Computed values

Al6 Fe1 in Cmcm by r²SCAN -> 300 K resistivity of 8-nm-wide square nanowires calculated with the r²SCAN functional 43.8 μΩ cm